| Formula | Space group | System | Theory | Remark | Result |
|---|---|---|---|---|---|
| NiPdGeSi | Pm | under biaxial strain of -2% in the (100) plane | GGA-PBEsol | - | longest distance from Ni to its first shell of neighbours 2.935 Å; strain normal to the (100) plane 2.407 % |
| PtNiSi2 | Pmn21 | +0.75% uniaxial deformation along [010] | GGA-PBEsol | - | longest distance from Ni to its first shell of neighbours 2.806 Å; mean transverse strain -0.251 % |
| Pt2Ni3Cu5 | C2/m | -1.5% uniaxial deformation along [100] | GGA-PBE | - | longest distance from Ni to its first shell of neighbours 2.651 Å; mean transverse strain 0.487 % |
| NiSi | Pmmn | -1.2% uniaxial deformation along [010] | GGA-PBEsol | - | longest distance from Ni to its first shell of neighbours 2.644 Å; mean transverse strain 0.602 % |
| BaNi2As2 | C2/m | under biaxial strain of -0.8% in the (001) plane | GGA-PBEsol | - | longest distance from Ni to its first shell of neighbours 2.378 Å; strain normal to the (001) plane 0.596 % |
| ordered NiGe0.5Si0.5 | Pmm2 | under biaxial strain of +1% in the (001) plane | GGA-PBEsol | - | longest distance from Ni to its first shell of neighbours 2.711 Å; strain normal to the (001) plane -0.650 % |
| RuNiGe2 | Pmc21 | under biaxial strain of +1.2% in the (001) plane | r²SCAN | - | longest distance from Ni to its first shell of neighbours 2.499 Å; strain normal to the (001) plane -0.898 % |
| PdNiGe2 | Pmn21 | under biaxial strain of -0.75% in the (001) plane | GGA-PBEsol | - | longest distance from Ni to its first shell of neighbours 2.889 Å; strain normal to the (001) plane 0.857 % |
| Ni3Cu3Sn2 | Pm | 6 GPa | GGA-PBE | - | longest distance from Ni to its first shell of neighbours 2.824 Å; change in volume -3.914 % |
| FePdNi2 | Pmm2 | - | GGA-PBEsol | - | longest distance from Ni to its first shell of neighbours 2.672 Å |
| MnCoNi2 | Pmmm | under biaxial strain of -0.8% in the (001) plane | GGA-PBEsol | not the ground state | longest distance from Ni to its first shell of neighbours 2.535 Å; strain normal to the (001) plane 0.423 % |
| Ni3Cu5 | P2/m | -1.5% biaxial strain in the (010) plane | GGA-PBE | - | longest distance from Ni to its first shell of neighbours 2.568 Å; strain normal to the (010) plane 1.544 % |
| delta-Ni2Si | - | +3% uniaxial deformation along [100] | GGA-PBEsol | - | longest distance from Ni to its first shell of neighbours 2.798 Å; mean transverse strain -0.922 % |
| Pt3Ni5Ge3Si5 | Pm | under biaxial strain of +1% in the (001) plane | GGA-PBEsol | - | longest distance from Ni to its first shell of neighbours 2.966 Å; strain normal to the (001) plane -1.116 % |
| Ni3Ag3Al2 | Pmm2 | - | GGA-PBE | - | longest distance from Ni to its first shell of neighbours 2.952 Å |
| MnFe3Co2Ni2 | Fmmm | +1% biaxial strain in the (001) plane | GGA-PBE | - | longest distance from Ni to its first shell of neighbours 3.113 Å; strain normal to the (001) plane -0.949 % |